Calculated properties

With r2SCAN, we obtain for substitutional Cr on the C site in 4H-SiC (4H polytype, quasi-cubic C site, neutral charge state with 2 unpaired electrons, Cr relaxed off-site into an interstitial–vacancy-like pair) a Cr off-centering distance d$_{off}$ of 1.07 Å.